{"compound": "VMnGa", "space_group": "I4mm", "method": "GGA-PBEsol", "c13 [GPa]": 144.0, "c33 [GPa]": 285.6, "c44 [GPa]": 93.70, "Poisson's ratio (Hill)": 0.297, "aggregate compressional wave velocity V_P [km/s]": 6.421, "shear sound speed (polycrystalline) [km/s]": 3.448}
{"compound": "Nb2Se5", "space_group": "C2/m", "method": "r²SCAN", "heat of formation [eV/atom]": -0.55}
{"compound": "Ag2SbAlTe4", "space_group": "I-4", "method": "BEEF-vdW", "remark": "without LO-TO splitting", "highest phonon wavenumber at q = 0 (without LO–TO splitting) [cm-1]": 274}
{"compound": "Sc2GaAlN4", "space_group": "P4/mmm", "system": "5 GPa", "method": "r²SCAN", "average volume per atom [Å³/atom]": 10.1}
{"compound": "LiZn2GaS4", "space_group": "I-42m", "method": "MACE-MPA-0 (machine-learned potential)", "remark": "without LO-TO splitting", "highest phonon wavenumber at q = 0 (without LO–TO splitting) [cm-1]": 382}
{"compound": "orthorhombic barium disilicide", "space_group": "Pnma", "system": "+0.8% equibiaxial strain in (010)", "method": "r²SCAN", "lowest zone-center optical phonon frequency (negative if imaginary) [cm-1]": 53.57}
{"compound": "TiW2NbC2", "space_group": "Pm", "method": "GGA-PBEsol", "resistivity ρ at 300 K [μΩ-cm]": 19.3}
{"compound": "La2CuGa", "space_group": "Pmm2", "method": "WC", "N(E) within ~0.2 eV of E_F [states/eV per atom]": 0.728, "mean carrier speed at the Fermi energy [10⁵ m/s]": 2.989}
{"compound": "Ba2TaSnO6", "space_group": "P4/mmm", "system": "uniaxial strain ∥ [110]: -0.75%", "method": "HSE", "calculated band gap E_g [eV]": 0.00}
{"compound": "PdCu4Sb", "space_group": "F-43m", "method": "HSE", "remark": "without LO-TO splitting", "highest phonon wavenumber at q = 0 (without LO–TO splitting) [cm-1]": 311}
{"compound": "Y2H2SeS3", "space_group": "Pm", "method": "rVV10", "calculated band gap E_g [eV]": 1.88}
{"compound": "CaRhN", "space_group": "P4/mmm", "method": "r²SCAN", "heat of formation [eV/atom]": -0.72}
{"compound": "Cu2CaSnSSe3", "space_group": "Cm", "method": "r²SCAN", "remark": "doubtful", "harmonic mean of the directional hole effective masses [m_0]": 0.756}
{"compound": "MgHg3O4", "space_group": "Cmcm", "method": "GGA-PBEsol", "ρ [g/cm³]": 9.005, "average nearest-neighbour interatomic distance [Å]": 2.027, "lattice parameter a [Å]": 8.593, "cell parameter along the b axis [Å]": 7.836, "c-axis lattice parameter [Å]": 7.560, "average distance from the Hg site to its 4 nearest neighbors [Å]": 2.285}
{"compound": "NaLiZrSe3", "space_group": "C2/m", "method": "GGA-PBEsol", "remark": "without LO-TO splitting", "highest phonon wavenumber at q = 0 (without LO–TO splitting) [cm-1]": 279}
{"compound": "BaAgGe3", "space_group": "I4mm", "method": "WC", "N(E) within ~0.2 eV of E_F [states/eV per atom]": 0.227}
{"compound": "Cs4TeSeS4", "space_group": "Cm", "method": "LDA", "harmonic mean of the directional hole effective masses [m_0]": 1.615, "alloy formation enthalpy from the Cmc21 parent compounds Cs2SeS2 and Cs2TeS2 [meV/atom]": 1.996}
{"compound": "Ba2Zn2SiGe", "space_group": "P-6m2", "method": "HSEsol", "N(E) within ~0.2 eV of E_F [states/eV per atom]": 0.176}
{"compound": "HfSc3Ta4Ga4", "space_group": "I4mm", "method": "optB88-vdW", "calculated band gap E_g [eV]": 0.00}
{"compound": "KNbO2", "space_group": "R3m", "method": "vdW-DF-cx", "average electron effective mass [m_0]": 0.72}
{"compound": "HfNb2Mn3", "space_group": "P4/mmm", "method": "GGA-PBEsol", "calculated band gap E_g [eV]": 0.00}
{"compound": "LiTiRhPb", "space_group": "F-43m", "system": "10 GPa", "method": "r²SCAN", "calculated direct band gap [eV]": 1.635}
{"compound": "CuAgS2C2O6F6", "space_group": "R3", "method": "LDA", "average electron effective mass [m_0]": 1.07}
{"compound": "ZrZn2Ga", "space_group": "I4/mmm", "method": "r²SCAN", "average volume per atom [Å³/atom]": 16.9}
{"compound": "Fr2KScBr2Cl4", "space_group": "I4/mmm", "method": "GGA-PBEsol", "remark": "without LO-TO splitting", "highest phonon wavenumber at q = 0 (without LO–TO splitting) [cm-1]": 303}
{"compound": "cubic cesium silver bismuth bromide", "method": "LAK", "average volume per atom [Å³/atom]": 37.6}
{"compound": "In2PAs", "space_group": "P2_1/m", "method": "GAM", "heat of formation [eV/atom]": 0.02}
{"compound": "AgCuMgSnTe4", "space_group": "I-4", "system": "uniaxial strain ∥ [001]: -1%", "method": "GW (G0W0 from HSE06)", "calculated band gap E_g [eV]": 0.90}
{"compound": "Fe2Rh", "space_group": "Fd-3m", "method": "rev-vdW-DF2", "net magnetization [Bohr magnetons per atom]": 1.43}
{"compound": "GaPSiTe", "space_group": "P3m1", "method": "PET-OMat-S+D3(BJ) (machine-learned potential)", "bulk elastic modulus [GPa]": 38}
{"compound": "Mo2SSe2Te", "space_group": "Pm", "method": "SevenNet-l3i5+D3(BJ) (machine-learned potential)", "remark": "without LO-TO splitting", "highest phonon wavenumber at q = 0 (without LO–TO splitting) [cm-1]": 372}
{"compound": "NiAuSn", "space_group": "I4/mmm", "system": "+1.5% uniaxial strain along [100]", "method": "SevenNet-0 (machine-learned potential)", "lowest zone-center optical phonon frequency (negative if imaginary) [cm-1]": 37.86}